{"formula": "ZnSnF4", "sg": "P-1", "xc": "DFT-HSE06", "calculated E_gap [eV]": 4.11}